We ran r2SCAN+rVV10 on CsIr4Ge3 (space group P4/mmm) and found that its density is 11.07 g/cm³, its energy above competing phases is 125 meV/atom, its cohesive energy is 5.58 eV/atom and its states at Fermi level is 0.32 per eV per atom.
When HgSb2O6 (space group P-31m) is calculated with r2SCAN meta-GGA, the density is 7.50 g/cm³, the energy above competing phases is -11 meV/atom and the cohesive energy is 3.79 eV/atom.
When CdMg2S5Zn2 (space group Pm, monoclinic) is calculated with r2SCAN meta-GGA, the density is 3.43 g/cm³, the energy above competing phases is 26 meV/atom and the cohesive energy is 3.42 eV/atom.
When As2Ca5Se6Sr2Zn2 (space group P-3m1, trigonal) is calculated with r2SCAN+rVV10, the density is 4.38 g/cm³, the energy above competing phases is 11 meV/atom and the cohesive energy is 4.28 eV/atom.
When Cr7MnN16 (space group P-6m2, hexagonal) is calculated with r2SCAN meta-GGA, the density is 5.68 g/cm³.
We ran r2SCAN meta-GGA on Fe10Hg3Mn4 (space group P-4m2, tetragonal) and found that its density is 9.38 g/cm³, its energy above competing phases is 59 meV/atom, its cohesive energy is 3.53 eV/atom and its states at Fermi level is 0.65 per eV per atom.
We ran optB86b-vdW on IIn (space group Cmcm, orthorhombic) and found that its density is 5.50 g/cm³ and its energy above competing phases is -91 meV/atom. When it is measured, the density is 5310 kg/m³.
When As8CoRu3 (space group P2/m, monoclinic) is calculated with r2SCAN meta-GGA, the density is 8.07 g/cm³, the energy above competing phases is 14 meV/atom, the cohesive energy is 4.27 eV/atom and the states at Fermi level is 0.09 per eV per atom.
We ran r2SCAN meta-GGA on B5Ir2NbTi (space group P-3m1, trigonal) and found that its density is 10.49 g/cm³, its energy above competing phases is 113 meV/atom, its cohesive energy is 6.87 eV/atom and its states at Fermi level is 0.39 per eV per atom.
When K2HgSnS4 (space group I-42m) is calculated with r2SCAN+rVV10, the density is 4.35 g/cm³, the energy above competing phases is -15 meV/atom and the cohesive energy is 3.20 eV/atom.
When TaW3 (space group Cmcm, orthorhombic) is calculated with r2SCAN meta-GGA, the density is 18.61 g/cm³, the energy above competing phases is 14 meV/atom and the states at Fermi level is 0.34 per eV per atom.
When NaTl4In5Se10 (space group R-3m) is calculated with r2SCAN+rVV10, the density is 7.01 g/cm³, the energy above competing phases is 13 meV/atom and the cohesive energy is 3.25 eV/atom.